DFT results

Within LDA on r2SCAN+rVV10 geometries, an unsupported 6-cation-layer slab model of the rutile (P42/mnm) TiO2 (110) surface (2×1 cell, bare, 2 La on Ti sites and 1 O vacancy per 38 Å² cell, dopants in the middle layers) (remark: not checked against measurements) is found to have a solution energy (taking up hexagonal La2O3 and giving off rutile TiO2) of 0.628 eV per La and an abs. change in face-to-face E_vac offset (doped vs. undoped) of 0.52 eV. a substrate-free Hf0.5Zr0.5O2 film 6 cation layers thick, cut parallel to the (-111) plane of the monoclinic P21/c crystal (Hf and Zr in alternate planes, with 2 H2O taken up on each face, doped with 1 La for Hf and 1 interstitial H per 44 Å² cell, dopants in the second cation layer at the face with the higher vacuum level before doping) was studied in LDA on r2SCAN+rVV10 geometries (remark: not checked against measurements), where its solution energy with chemical potentials set by H2O, hexagonal La2O3 and monoclinic HfO2 equals 0.350 eV per La.